Simulation summary

- amorphous HfO<sub>2</sub> with 6.7 OH/nm², reaction GaCl3 → GaCl2* + Cl*, surface cell area 1.19 nm²: HSE06-D3(BJ)//r²SCAN+rVV10 (remark: not checked against measurements; one patch of a glass that a learned potential made; other bonds change too) reaction energy before product desorption, relative to the separated reactants -2.21 eV